We ran transition-state theory on r²SCAN+rVV10 on the reaction Mo(PhEt)2 → C16H19Mo* + H* (by C-H scission, on the surface's metal atoms; Mo(PhEt)2 = bis(ethylbenzene)molybdenum) at a full inhibitor layer of 3-hexyne (bound by hexyne → C6H9* + ½ H2; 2.8 per nm²), less one molecule per cell, on clean TiN (100) facet (in-plane cell area 1.78 nm², pressure of the gas 10 Pa) (remark: not checked against measurements; a structure isn't fully relaxed; an unconfirmed saddle; with estimated vibrations) and found that its log10 of the reaction probability per collision (250 °C) is -8.9. When the ligand-exchange equilibrium [Fe(H₂O)₆]²⁺ + C₂H₇NO ⇌ [Fe(C₂H₇NO)(H₂O)₄]²⁺ + 2 H₂O in water (ligand, in any protonation state: ethanolamine) is calculated with r²SCAN-D4/SMD//B3LYP-D4 with no outer waters (remark: the same calculation in ωB97M-V/SMD missed its lab check; the method's mean absolute error on like measurements is 8.8 log units), the log10 of the binding constant at 25 °C is 5.7. When the reaction P2* → 2 P* on Al-terminated γ-TiAl(110) is calculated with harmonic transition-state theory on RPBE//rev-vdW-DF2, the log10 of the forward rate constant in s⁻¹ (200 °C) is 7.8, the log10 of the forward rate constant in s⁻¹ (300 °C) is 8.8, the log10 of the forward rate constant in s⁻¹ (400 °C) is 9.4 and the log10 of the backward rate constant in s⁻¹ (300 °C, per site at unit coverages) is 9.6. We ran rev-vdW-DF2 on the band of the C-H stretch of CH bonded to two C and Hf (5 modes per cell) at the reacting site after the step O-Hf(C5H5)(NMe2)2* → O-HfH(C5H5)(NMe2)* + MeN=CH2 (earlier: HfCp(NMe2)3 binds at O-H and loses NMe2 as HNMe2) on α-cristobalite SiO2(101) with 4.9 single silanols per nm² (1.6 nm² cell) (remark: not checked against measurements; the product may have lower forms) and found that its infrared intensity (per cell, field normal to the surface) is 2.1 km/mol. When an adatom of O on free-standing monolayer 2H-WSe2 is calculated with HSE (remark: the same atoms are lower as another defect; such sites, shapes and spins missed their lab check), the net spin moment (charge 0) is 0.0 μB, the distance from the O atom to its nearest neighbour, Se (charge 0) is 1.64 Å, the height of the O atom above the sheet's outer atomic plane (charge 0) is 1.50 Å, the Bader charge of the O atom (charge 0) is -1.00 e, the net spin moment (charge -1) is 1 μB and the distance from the O atom to its nearest neighbour, Se (charge -1) is 1.65 Å. We ran r²SCAN on a Zn atom (bonded to 4 O; to 5 O without the defect; 2.43 Å from the defect) at an O vacancy (charge 0; the missing O was bonded to 1 In and 3 Zn; nearest metals In at 1.2 Å, Zn at 2.0 Å, Zn at 2.4 Å, Zn at 2.8 Å and Zn at 3.3 Å) in amorphous indium gallium zinc oxide with an atomic ratio of In:Ga:Zn = 3:1:1 (remark: such values missed their lab check; a learned potential made the glass) and found that its quadrupole coupling C_Q of ⁶⁷Zn is 24.5 MHz and its field-gradient asymmetry η is 0.47. When a Ga atom (bonded to 4 O; 2.93 Å from the defect) at interstitial H (charge -1; as H on metal; nearest metals In at 1.9 Å, Ga at 2.4 Å, In at 2.6 Å, Ga at 2.9 Å and In at 3.0 Å) in amorphous indium-gallium oxide (2:1 In:Ga) is calculated with r²SCAN (remark: such values missed their lab check; a learned potential made the glass; usually not the lowest form at this charge), the quadrupole coupling C_Q of ⁷¹Ga is 14.1 MHz and the field-gradient asymmetry η is 0.45. When CrB-type ZrAl (single-crystalline, specularity parameter p = 0, average over crystal orientations) is calculated with RPBE + a Boltzmann size-effect model (remark: not checked against measurements; its bulk resistivity comes from a calculation that missed its lab check), the thin-film resistivity at 295 K (5 nm thick) is 61.5 μΩ cm, the thin-film resistivity at 295 K (10 nm thick) is 52.0 μΩ cm, the thin-film resistivity at 295 K (20 nm thick) is 47.4 μΩ cm and the thin-film resistivity at 295 K (50 nm thick) is 44.8 μΩ cm. When the reaction HfCp(NMe2)3 → C11H22HfN3* + H* (by C-H scission; HfCp(NMe2)3 = (cyclopentadienyl)tris(dimethylamido)hafnium) at a full inhibitor layer of butyl(dimethylamino)dimethylsilane (bound by SiMe2(nBu)(NMe2) → SiC8H20N* + ½ H2; 2.0 per nm²) on bare (110) face of tungsten (surface cell area 1.48 nm²) is calculated with rev-vdW-DF2//r²SCAN+rVV10 (remark: not checked against measurements; a product has no bond to the surface, and might desorb), the reaction energy (from the separated reactants to the adsorbed products) is 0.15 eV. When the reaction HfI* + F* + SiI4(g) → HfI2* + SiFI3(g) at a top Hf atom (originally bonded to 6 F) on HfF₄ (100) (1.52 nm² supercell) is calculated with ωB97M-V//r²SCAN+rVV10 (remark: not checked against measurements; a state may be metastable), the reaction energy of the ligand's uptake is -0.18 eV. When the gas-phase reaction Ru(EtCp)(dmpd) + Si(OH)4 → Ru(OSi(OH)3)(EtCp) + Hdmpd (second reactant: a molecular model of a silanol, in a model with no Si-H; surface modeled: silica; Hdmpd: 2,4-dimethyl-1,3-pentadiene, dmpd: 2,4-dimethylpentadienyl) is calculated with r²SCAN-D4//ωB97X-D3(BJ) (remark: not checked against measurements; the new group bends back onto the metal, which a surface may not allow), the reaction enthalpy at 298 K is 146.9 kJ/mol. When a substrate-free cubic CeO₂ film (Fm-3m fluorite phase, (110) orientation, 8 cation layers) (peroxide-type oxygen adsorption on both sides, 2 O per side per 42 Å² cell) is calculated with r²SCAN+rVV10 (remark: not checked against measurements), the effective coordination number in cation layer 1 (counted from the surface, mean of both faces) is 6.6, the effective coordination number in cation layer 2 (counted from the surface, mean of both faces) is 8.3, the effective coordination number in cation layer 3 (counted from the surface, mean of both faces) is 8.0 and the effective coordination number in cation layer 4 (counted from the surface, mean of both faces) is 8.0. We ran r²SCAN on a Zn atom (bonded to 4 O; 3.69 Å from the defect) at an O vacancy holding one H (charge +1; as H on metal; the missing O was bonded to 4 Zn; nearest metals Zn at 1.7 Å, Zn at 2.1 Å, Zn at 2.7 Å, Zn at 2.7 Å and Ga at 3.2 Å) in amorphous gallium-zinc oxide (1:5 Ga:Zn) (remark: such values missed their lab check; a learned potential made the glass) and found that its quadrupole coupling C_Q of ⁶⁷Zn is -19.6 MHz and its field-gradient asymmetry η is 0.60. When a V_Ga–O_N defect pair at the 180° domain wall on the (21-30) plane of wurtzite GaN (stepped IDB* (a kink each 2½ cells), propagating through movement of those kinks, net defect charge -2, defect coordinates (0.333, 0.667, 0) and (-0.333, 0.333, 0) referred to the cell of the nonpolar parent phase, one defect in each 87 Å² of wall) is calculated with HSE06 on r²SCAN+rVV10 geometries (remark: not checked against measurements), the barrier for the same area of wall without the defect is 1.137 eV. We ran GGA-PBEsol on N_i in a supercell of m-HfO₂(010) between TiN(001) electrode slabs with an added 7.5 O per nm² (in the outermost electrode plane at interface 1, 9.4×10¹³ cm⁻²) (remark: one site in one model; only its sign was checked against measurements) and found that its shift of the electron barrier (positive if the effective work function rises) is 0.06 eV. We ran CCSD(T)//ωB97X-D3(BJ) on the gas-phase dissociative ionization e⁻ + TaO(OMe)2 → TaO(OMe)⁺ + OCH3 + 2 e⁻ (remark: not checked against measurements) and found that its thermochemical threshold energy at 0 K is 12.30 eV. When a Ga atom (bonded to 4 O; to 5 O without the defect; 2.21 Å from the defect) at an O vacancy holding one H (charge -1; as H on metal; the missing O was bonded to 1 In and 3 Ga; nearest metals In at 2.0 Å, Ga at 2.1 Å, Ga at 2.2 Å, Ga at 2.4 Å and Ga at 3.2 Å) in amorphous indium-gallium oxide (1:2 In:Ga) is calculated with HSE06 on r²SCAN geometries (remark: such values missed their lab check; a learned potential made the glass; metals trap two of the electrons, and in HSE06 such forms are almost never as stable as charge +1), the quadrupole coupling C_Q of ⁷¹Ga is -20.2 MHz. We ran r²SCAN+rVV10 on the reaction Cl* + SiH3* → SiH3Cl (ligand's removal by a reducing agent's fragment; following SiH3Cl → SiH3* + Cl*; the grafted Si is bonded to three Ru of the surface) on Ru(0001) surface, no adsorbates or surface termination groups (1.01 nm² supercell) (remark: other bonds change too) and found that its Si-Cl distance at the transition state (a bond that the reaction forms) is 2.67 Å, its Si-Ru distance at the transition state (a bond that the reaction breaks, shortest of 3) is 2.30 Å, its Si-Ru distance at the transition state (a bond that the reaction breaks, longest of 3) is 2.70 Å, its Cl-Ru distance at the transition state (a bond that the reaction breaks, shortest of 3) is 2.39 Å, its Cl-Ru distance at the transition state (a bond that the reaction breaks, longest of 3) is 3.69 Å and its H-Ru distance at the transition state (a bond that the reaction breaks, shorter of two) is 1.80 Å. When an extra Al atom in amorphous SiOₓ with x = 1.75 (charge state 0, averaged over cells) is calculated with r²SCAN (remark: the glass is a bond-switching model), the net spin moment (at the transition state of migration) is 1 μB, the distance from Al to its nearest atom (at the transition state of migration) is 1.88 Å and the strain energy of the glass (at the transition state of migration) is 3.90 eV. We ran HSE on Pd on Ga's site in zinc-blende GaAs in F-43m (with the pure elements as reservoirs) (remark: a hybrid suits this metal reservoir poorly; not checked against measurements) and found that its formation energy with Fermi level at valence band top (charge +1) is 1.54 eV and its formation energy with Fermi level at valence band top (charge -2) is 3.52 eV. When a Ga atom (with a share of the trapped electrons; neighbours O at 1.86, 1.87 and 1.89 Å; nearest metal Ga at 2.40 Å; 2.95 Å from the defect) at interstitial H (charge -1; as a hydroxyl; nearest metals Zn at 2.6 Å, In at 2.6 Å, In at 2.7 Å, Ga at 3.0 Å and Ga at 3.1 Å) in amorphous indium gallium zinc oxide with an atomic ratio of In:Ga:Zn = 1:3:2 is calculated with LAK on r²SCAN geometries (remark: such values missed their lab check; a learned potential made the glass; metals trap two of the electrons, and in HSE06 such forms are almost never as stable as charge +1), the quadrupole coupling C_Q of ⁷¹Ga is -18.3 MHz and the field-gradient asymmetry η is 0.55. When Ta(CH₃)₃* → Ta(CH₃)₂* + CH₃* on the N-terminated ε-TaN(10-11) surface is calculated with optB88-vdW//rev-vdW-DF2 (remark: the same calculation in rev-vdW-DF2 missed its lab check), the activation barrier from the adsorbed reactant is 0.25 eV. We ran r²SCAN-D4//PBE0-D3(BJ) on the gas-phase reaction GaMe2(nBu) → GaHMe2 + C4H8 (C4H8: 1-butene) (remark: the same calculation in ωB97M-V missed its lab check) and found that its activation enthalpy at 298 K (one step) is 119.2 kJ/mol. When the point defect In_Ga in monoclinic gallium sesquioxide (4i Wyckoff site, 6 O neighbours, mean distance 2.00 Å) is calculated with r²SCAN, the Bader charge of the In atom (defect charge 0) is 2.00 e.